Crystal; Space group; Case; experimental value; Functional; Remark; Result
α-cristobalite SiO2 (101) with silanol number α_OH = 4.9 nm⁻² (single silanols); -; "O atom (in C2H6InO3; bonded to 2 O) of the adsorbed product of the step O-InMe2* + O3 → O-InMe(OOOMe)* (earlier: InMe3 binds at O-H and loses Me as CH4), areal coverage of 0.61 per square nanometer"; -; HSE06 ΔSCF on r²SCAN+rVV10 geometries; "not checked against measurements; the product may have lower forms"; core-level O 1s binding-energy shift (relative to O bonded to 2 O in gaseous O3) -6.98 eV
the gas-phase dissociation TeCl4⁺ → TeCl3⁺ + Cl; -; -; -; ωB97M-V//ωB97X-D3(BJ); not checked against measurements; D(0 K) 0.26 eV
Ru(0001)/TaC(001)/Ru(0001) heterostructure (hcp/B1/hcp, 4 atomic planes of TaC); -; layers named in order from the bottom, domain matching 5:3:5 in surface cells, strain within 2.5%, close-packed rows offset in azimuth by 14° then 14° relative to the preceding layer; -; r2SCAN; "an idealized interface; a lower structure may exist"; "interplanar separation across the TaC/upper Ru interface 2.22 angstrom; minimum C-Ru distance at the interface between the TaC and the upper Ru 2.12 angstrom; minimum Ta-Ru distance at the interface between the TaC and the upper Ru 2.54 angstrom"
a-TiO2 (4.1 OH/nm²); -; "reaction Ru(tmm)(CO)3 → Ru(tmm)(CO)2* + CO (Ru(tmm)(CO)3 = tricarbonyl(trimethylenemethane)ruthenium) at a full inhibitor layer of ethanol (bound by EtOH + OH* → C2H5O* + H2O; 4.1 per nm²), in-plane cell area 1.46 nm²"; -; rev-vdW-DF2//r²SCAN+rVV10; "not checked against measurements; one patch of a glass that a learned potential made"; "TS energy relative to separated reactants 1.52 eV; reaction barrier from the adsorbed state 2.12 eV; ΔE‡ shift of the TS level by the inhibitor (inhibited − uninhibited, best site on each) 0.46 eV; energy of the adsorbed products relative to the separated reactants 0.84 eV; overall reaction energy, separated reactants to separated products 1.00 eV"
silicon; -; B(Si)–Zn(Si) complex, charge -1, atom: Zn with 3 Si at 2.33 Å and 1 B at 2.98 Å, part of the defect; -; r²SCAN ΔSCF; "such values missed their lab check, which had only other elements; one k-point can split like atoms by about 0.3 eV"; Zn 2p initial-state CLS vs. Zn_Si (q = -2) 0.48 eV
beta-silicon nitride; P6_3/m; C(N)–H(i) complex, charge 0, Cs symmetry, local vibrational mode: the highest of 2, mainly a stretch of C-H; -; PBEsol at r²SCAN's lattice; -; ω_harm 2850 1/cm
isolated Ir adatom on Ir(111) with 0.25 ML of Al substituted into the surface layer; -; -; -; RPBE; "not checked against measurements; the added element's arrangement is assumed"; lowest hopping diffusion barrier 0.379 eV
monoclinic hafnium oxide; P2_1/c; W(Hf), charge -1, spin 3/2, about C1 symmetry, nucleus: Hf with 7 O at 2.04 to 2.24 Å, 3.41 Å from the atom with the most spin; -; HSE06; -; "local spin population from Voronoi analysis 0.005 electrons; d contribution to the site's PAW-sphere spin magnetisation 0.004 electrons"
two-atom system of uncharged F and Zr in free space; -; lowest-energy spin-unrestricted solution found; -; scalar-relativistic r²SCAN; -; "mean-square total spin ⟨S²⟩ at a distance of 1 Å 3.75; mean-square total spin ⟨S²⟩ at a distance of 1.1 Å 3.75; mean-square total spin ⟨S²⟩ at a distance of 1.2 Å 3.75; mean-square total spin ⟨S²⟩ at a distance of 1.3 Å 0.77; mean-square total spin ⟨S²⟩ at a distance of 1.4 Å 0.77; mean-square total spin ⟨S²⟩ at a distance of 1.5 Å 3.75"
a-Al2O3 (7.2 OH/nm²); -; "reaction Mo(CO)6 → Mo(CO)5* + CO at a full inhibitor layer of hexanethiol (bound by HexSH + OH* → C6H13S* + H2O; 4.5 per nm²), less one molecule per cell,, in-plane cell area 1.11 nm²"; -; ωB97M-V//r²SCAN+rVV10; "not checked against measurements; from a constrained structure, not a true saddle; one patch of a glass that a learned potential made; the slab has a lower form"; "TS energy relative to separated reactants 1.98 eV; reaction barrier from the adsorbed state 2.57 eV"
Ga2O3 (amorphous); -; O atom (bonded to 3 Ga at 1.85 to 2.16 Å), quenched, defect-free, sample ID 1; -; r2SCAN; "such values missed their lab check; a learned potential made the glass"; "¹⁷O NMR quadrupolar coupling parameter C_Q -4.75 MHz; asymmetry parameter η of the electric field gradient tensor 0.54"
gas-phase dissociation SiEt2⁻ → SiEt + C2H5⁻; -; -; -; ωB97M-V//ωB97X-D3(BJ); not checked against measurements; D(0 K) 3.71 eV
acetic acid adsorbed on fluorinated monoclinic ZrO2(-111), with 18.0 F per nm²; -; not dissociated, surface concentration 0.75E14 cm-2; -; r²SCAN+rVV10; "the surface is metastable, as it has a lower form; a bond of the surface opens"; "minimum O-Zr distance between adsorbate O and surface Zr 2.20 angstrom; min. d(H···F), H-bond with the adsorbed molecule's O-H as the donor 1.62 angstrom; largest C-O bond length change upon adsorption -0.057 angstrom; largest O-H bond length change upon adsorption 0.025 angstrom; largest C-C bond length change upon adsorption -0.014 angstrom"
gas-phase reaction BCl3 + H2O → BCl2(OH) + HCl; -; -; -; ωB97M-V//PBE0-D3(BJ); "not checked against measurements; the barrier from the reactants' complex may be much higher"; "enthalpy of activation at 298 K (one step, relative to separated reactants) 37.9 kJ/mol; activation Gibbs energy ΔG‡ at 298 K and 1 bar for a single step, with separated reactants as the zero of energy 79 kJ/mol; activation Gibbs energy ΔG‡ at 500 K and 1 bar for a single step, with separated reactants as the zero of energy 107 kJ/mol; activation Gibbs energy ΔG‡ at 700 K and 1 bar for a single step, with separated reactants as the zero of energy 135 kJ/mol"
S in place of one Ru atom 0.8 Å below the stepped Ru(10-15) surface; -; S relaxes off the site; -; BEEF-vdW on rescaled rev-vdW-DF2 geometries; "the same calculation in rev-vdW-DF2 missed its lab check on pure metals; metastable, as the impurity lies lower away from the site"; "substitutional formation energy E_f (μ_S from gaseous H2S minus H2, μ_Ru from bulk solid Ru) -0.47 eV; impurity segregation energy, E(this site) − E(same site type 3.9 Å deep) -2.37 eV"
tetragonal tungsten disilicide; I4/mmm; at the r2SCAN equilibrium geometry; -; HSE06; -; "ρ₀λ product along a (constant mean free path approximation) 58.7 ×10⁻¹⁶ Ω m²; (ρ₀λ)_c, constant mean free path 51.9 ×10⁻¹⁶ Ω m²; ratio λ/⟨σ⟩ of mean free path to direction-averaged conductivity (constant λ) 56.3 ×10⁻¹⁶ Ω m²"
zinc-blende GaSb; F-43m; -; a = 6.094 Å (cubic, 298 K); r2SCAN; -; a 6.136 angstrom
gas-phase reaction Ni(CH2CHCH2)Cp → Ni(CH2CHCH2) + Cp; -; -; -; rev-vdW-DF2//PBE0-D3(BJ); not checked against measurements; 298 K enthalpy of reaction 401.1 kJ/mol
Ni substituting for Al at the coincidence interface of NiAl(110) with O-terminated α-quartz SiO2(0001); -; most stable site, one antisite atom per 1.74 nm², matched at 15:8 surface cells, rotated by 30°, SiO2 strained by 2.9% and 0.8%; -; r2SCAN; "an idealized interface, with no sites tried inside the SiO2; the partner has distorted"; "shortest Ni-Ni bond length at the antisite atom 2.32 angstrom; nearest-neighbour Ni-Al distance of the antisite atom 2.54 angstrom; Bader partial charge of the Ni antisite defect atom -0.41 e; Hirshfeld spin moment of the Ni antisite atom 0.00 Bohr magnetons; Voronoi volume at the Ni antisite site 11.1 Å3"
amorphous In-Ga mixed oxide with a molar In-to-Ga ratio of 2:1; -; "In atom (bonded to 5 O; 3.11 Å from the defect) at interstitial H (charge -1; as a hydroxyl; nearest metals Ga at 2.4 Å, In at 2.6 Å, In at 2.6 Å, Ga at 2.8 Å and In at 2.9 Å)"; -; r2SCAN; "not checked against measurements; a learned potential made the glass; metals trap two of the electrons, and in HSE06 such forms are almost never as stable as charge +1; without the cell's charged background, about 0.2 eV higher per unit of positive charge; with the core hole its sign may differ"; "initial-state In 1s binding energy relative to the average for indium in the defect-free film -0.06 eV; initial-state In 1s core-level binding energy shift relative to the same atom in the defect-free structure 0.07 eV"
Al(CH3CH(CH2)CH3)2(Me-amd) adsorbed on Al/Co-terminated CoAl(110); -; Me-amd: N,N'-dimethylacetamidinate; -; rev-vdW-DF2; the program warned about an electronic state; "change in zero-point vibrational energy (ZPVE) upon adsorption -0.04 eV; total net Bader charge summed over the adsorbate atoms -0.27 e; ΔΦ_ads at an area of 1.6 nm² per adsorbate -0.88 eV; largest harmonic frequency of the adsorbed species 3077 1/cm"
V_O in the a-HfO2/W(110) stack (two W(110) electrodes, O excess of 6.2 nm⁻²); -; in the a-HfO2 dielectric, 7.9 Å from the terminating plane of the electrode at interface 1, first shell of 3 Hf, density per area 8.8×10¹³ cm⁻²; -; HSE06; "one site in one model; only metastable here; not checked against measurements"; "formation energy with E_F at the electrode Fermi level, relative to O2 molecules 5.87 eV; ΔE(O at this site → O interstitial inside the metal electrode), negative if downhill 6.45 eV; energy to move O from this site to the nearer interface (negative if favorable) 2.13 eV"
gas-phase reaction (CH3)3CNH2 → CH3C(CH2)CH3 + NH3; -; -; -; PBE0-D3(BJ); -; "magnitude of the imaginary frequency at the transition state 1029 1/cm; length of the breaking C-H bond in the transition state 1.738 angstrom; length of the breaking C-N bond in the transition state 1.617 angstrom; length of the forming N-H bond in the transition state 1.121 angstrom"
CH3CH(CH3)OH(a) → CH3CH(CH2)OH(a) + H(a) on the Ni(111) facet; -; -; -; rev-vdW-DF2; not checked against measurements; reaction energy E_rxn, non-interacting separate adsorbates 0.15 eV
w-AlN:B with B at 8.33% of cation sites; -; (0001) film biaxially strained by -3%, one Al44B4N48 SQS, P reversal in 48 f.u., lowest path found, path unconstrained; -; r2SCAN; not checked against measurements; polarization switching barrier 88.1 meV per formula unit
Ge vacancy near the interface of SiO2 on relaxed Si0.75Ge0.25(001); -; 7.9 Å into Si0.75Ge0.25 from interface no. 1, site having 1 Ge and 3 Si atoms as bonding partners; -; HSE06; one site in one model; "total spin magnetization in charge state 0 0.00 Bohr magnetons; d(Si–Si), shortest across the vacancy in the 0 charge state 3.00 angstrom"
Al; Fm-3m; W-N pair (W on Al's site and interstitial N), 108-site supercell, 4.29 Å apart, sharing 1 host neighbour, N beside 4 Al; -; r2SCAN; "not checked against measurements; the interaction reaches far, so further shells and periodic images may matter; may not be converged with the k-mesh"; binding energy E_b (positive values indicate an attractive interaction) 0.114 eV
3-atom Cu cluster on bare distorted cubic TaN(100); -; most stable isomer lying flat on the surface; -; PBEsol; a soft, vacancy-free slab, unlike the real crystal; "closest Cu···Cu contact within the cluster 2.37 angstrom; d_min to surface N 1.99 angstrom; Σq_Bader over the cluster atoms -0.27 e; net Hirshfeld spin moment of the cluster 0.0 Bohr magnetons; cluster–substrate binding energy excluding the relaxation of the detached cluster (positive = bound) 5.41 eV"
gas-phase dissociation Mo(NtBu)(OH)⁺ → Mo(NtBu)⁺ + OH; -; -; -; ωB97M-V//ωB97X-D3(BJ); not checked against measurements; D(0 K) 4.03 eV
amorphous SiBCN network in which 8% of the atoms are hydrogen (simulation cell Si28B24N54C8H10); -; reaction B-N + H2O → B-OH + H-N of one molecule with one B-N bond, for a typical B–N bond of 1.49 Å, with 2 N and 1 C neighbors on the attacked B and 1 B and 2 Si on the leaving N, whose other bonds make angles of 104° and 129° with this bond; -; rev-vdW-DF2 on r²SCAN+rVV10 geometries; "barely checked against measurements; the glass is a bond-switching model; this glass's gap and easiest reactions may be those of defects; probably about 0.2 eV too low, to judge by coupled cluster on molecules"; "ΔE‡ (relative to the separated gas molecule and glass) 0.91 eV; ΔE‡ relative to the molecule's lowest minimum beside the bond 1.61 eV"
AuBe5-type Cu5Zr; -; at the r2SCAN equilibrium geometry; -; PBEsol + Boltzmann transport with a constant mean free path; "the same calculation in r2SCAN missed its lab check; the mean Hall coefficient's sign depends on the scattering that is assumed"; ordinary Hall coefficient for ω_cτ ≪ 1 at 295 K (R_H < 0 for electrons) 0.737 ×10⁻¹⁰ m³/C
amorphous 2:2:1 indium-gallium-zinc oxide; -; "O atom (bonded to 1 In, 1 Ga and 1 Zn; 3.97 Å from the defect) at interstitial H (charge +1; as a hydroxyl; nearest metals Ga at 2.3 Å, Ga at 2.5 Å, Ga at 2.6 Å, In at 2.7 Å and In at 3.5 Å)"; -; r2SCAN; "not checked against measurements; a learned potential made the glass; includes a lasting rearrangement of the glass; without the cell's charged background, about 0.2 eV higher per unit of positive charge; with the core hole its sign may differ"; "initial-state O 1s binding energy relative to the average for oxygen in the defect-free film 0.26 eV; initial-state O 1s core-level binding energy shift relative to the same atom in the defect-free structure 0.01 eV"